Calculations on Sr3Fe2O4Cl2 (space group I4/mmm) with r2SCAN+rVV10 yield a calculated energy gap of 0.00 eV.